Computed values

ScHf₂B₆ (P6/mmm), (112̄1) surface, sites: 2
functional: RPA, on RPBE's structures
ΔE_ads of CO at the RPA level: -1.03 eV

Nb₃Al₂ (P4/mbm), (100) surface
functional: RPA, on RPBE's structures
ΔE_ads of CO at the RPA level: -2.57 eV